DFT results

| formula | case | theory | remark | result |
|---|---|---|---|---|
| In2O3 (Ia-3) at a substitutional Se doping level of 1.9×10²¹/cm³ (4.17% of O positions) | periodic neutral impurities, r2SCAN lattice of the undoped host, spin-orbit coupling neglected | HSE06 on r2SCAN geometries | not checked against measurements | CB group velocity divided by that of the pristine host, corrected for supercell folding and taken at the level one electron per impurity atom would reach 0.99; retained spectral weight (unfolded conduction band, at the level for 1 electron/dopant) 93 %; Se character of the conduction band at the Fermi level corresponding to one electron per dopant 3.3 %; projected weight of the undoped conduction band on the atom to be replaced, at the level one electron per dopant would reach 2.0 % |
| ZnTe (F-43m) at a substitutional Sb doping level of 5.6×10²⁰ cm⁻³ (Te-site dopant fraction x = 3.12%) | neutral dopant repeated periodically, cell clamped at the dopant-free r2SCAN+rVV10 lattice, SO coupling ignored | LAK on r2SCAN geometries | not checked against measurements | band velocity at the Fermi surface normalized to the undoped band's (corrected for the dopant array's band folding) 0.98; fraction of spectral weight remaining in the unfolded band at the Fermi surface (FS) 73 %; Sb contribution to the band at the Fermi level 16 %; band weight on replaced host atom (undoped, at FS) 2.6 % |
| HfS2 (P-3m1) with Br on 5.56% of the S sites (1.7×10²¹ cm⁻³) | bulk layered crystal, periodic array of neutral dopants, at the undoped r2SCAN+rVV10 lattice, no spin-orbit coupling | TASK on r2SCAN+rVV10 geometries | not checked against measurements | band velocity at the Fermi surface normalized to the undoped band's (corrected for the dopant array's band folding) 0.95; fraction of spectral weight remaining in the unfolded band at the Fermi surface (FS) 95 %; Br contribution to the band at the Fermi level 0.7 %; band weight on replaced host atom (undoped, at FS) 1.4 % |
| AlAs (F-43m) at a substitutional Te doping level of 6.8×10²⁰ cm⁻³ (As-site dopant fraction x = 3.12%) | periodic neutral impurities, r2SCAN lattice of the undoped host, spin-orbit coupling neglected | r²SCAN | not checked against measurements | band velocity at the Fermi surface normalized to the undoped band's (corrected for the dopant array's band folding) 1.01; fraction of spectral weight remaining in the unfolded band at the Fermi surface (FS) 95 %; Te contribution to the band at the Fermi level 3.2 %; band weight on replaced host atom (undoped, at FS) 1.3 % |
| Ge (Fd-3m) with Mg on 1.56% of the Ge sites (6.8×10²⁰ cm⁻³) | periodic array of neutral dopants, at the undoped r2SCAN lattice, no spin-orbit coupling, conduction band edge taken at L | r²SCAN | not checked against measurements; the band is ill-defined at some k-points; the mass is rough, as the band is strongly mixed | band velocity at the Fermi surface normalized to the undoped band's (corrected for the dopant array's band folding) 0.88 |
| P6₃mc phase of ZnO with 1.39% of its zinc atoms replaced by calcium (5.9×10²⁰ cm⁻³) | periodic neutral impurities, r2SCAN lattice of the undoped host, spin-orbit coupling neglected | LAK on r2SCAN geometries | not checked against measurements | CB group velocity divided by that of the pristine host, corrected for supercell folding and taken at the level one electron per impurity atom would reach 1; retained spectral weight (unfolded conduction band, at the level for 1 electron/dopant) 98 %; Ca character of the conduction band at the Fermi level corresponding to one electron per dopant 0.2 %; projected weight of the undoped conduction band on the atom to be replaced, at the level one electron per dopant would reach 0.7 % |
| MgZnO2 (Pmc21) with F on 3.12% of the O sites (1.3×10²¹ cm⁻³) | ordered alloy, periodic array of neutral dopants, site beside 2 Mg and 2 Zn, at the undoped r2SCAN lattice, site symmetry m, no spin-orbit coupling | LAK on r2SCAN geometries | not checked against measurements; another form is close in energy, and other methods may prefer it | band velocity at the Fermi surface normalized to the undoped band's (corrected for the dopant array's band folding) 0.98; fraction of spectral weight remaining in the unfolded band at the Fermi surface (FS) 96 %; F contribution to the band at the Fermi level 1.6 %; band weight on replaced host atom (undoped, at FS) 2.0 % |
| cubic SrTiO3 (Pm-3m) doped with Cl on 1.23% of the O sites (6.2×10²⁰ cm⁻³) | periodic neutral impurities, r2SCAN lattice of the undoped host, spin-orbit coupling neglected | r²SCAN | not checked against measurements; forms that distort the whole host were lower | band velocity at the Fermi surface normalized to the undoped band's (corrected for the dopant array's band folding) 0.99; fraction of spectral weight remaining in the unfolded band at the Fermi surface (FS) 96 %; Cl contribution to the band at the Fermi level 0.1 %; band weight on replaced host atom (undoped, at FS) 0.0 % |
| In2O3 (Ia-3) with Re on 3.12% of the In sites (9.5×10²⁰ cm⁻³) | periodic array of neutral dopants, site beside 6 O, at the undoped r2SCAN lattice, site symmetry -3, no spin-orbit coupling | HSE06 on r2SCAN geometries | not checked against measurements | band velocity at the Fermi surface normalized to the undoped band's (corrected for the dopant array's band folding) 0.98; fraction of spectral weight remaining in the unfolded band at the Fermi surface (FS) 97 %; Re contribution to the band at the Fermi level 2.0 %; band weight on replaced host atom (undoped, at FS) 1.7 % |
| 2H-MoTe2 (P63/mmc) with Ta on 4.17% of the Mo sites (5.4×10²⁰ cm⁻³) | bulk layered crystal, periodic array of neutral dopants, at the undoped r2SCAN+rVV10 lattice, no spin-orbit coupling | LAK on r2SCAN+rVV10 geometries | not checked against measurements | band velocity at the Fermi surface normalized to the undoped band's (corrected for the dopant array's band folding) 0.89; fraction of spectral weight remaining in the unfolded band at the Fermi surface (FS) 71 %; Ta contribution to the band at the Fermi level 5.0 %; band weight on replaced host atom (undoped, at FS) 2.9 % |
| InGaZnO4 (space group R3m) with 4% Ti substitution on the Zn sublattice (4.9×10²⁰ cm⁻³) | crystal with separate Ga and Zn layers, neutral dopants in a periodic supercell, undoped r2SCAN lattice parameters, without SOC | r²SCAN | not checked against measurements | band velocity at the Fermi surface normalized to the undoped band's (corrected for the dopant array's band folding) 0.98; fraction of spectral weight remaining in the unfolded band at the Fermi surface (FS) 97 %; Ti contribution to the band at the Fermi level 0.5 %; band weight on replaced host atom (undoped, at FS) 0.3 % |
| Zn2SnO4 (P4122) with 25% of the Sn sites occupied by Zr (3.1×10²¹ cm⁻³) | periodic neutral impurities, r2SCAN lattice of the undoped host, spin-orbit coupling neglected | r²SCAN | not checked against measurements | CB group velocity divided by that of the pristine host, corrected for supercell folding and taken at the level one electron per impurity atom would reach 1.03; retained spectral weight (unfolded conduction band, at the level for 1 electron/dopant) 87 %; Zr character of the conduction band at the Fermi level corresponding to one electron per dopant 2.5 %; projected weight of the undoped conduction band on the atom to be replaced, at the level one electron per dopant would reach 5.5 % |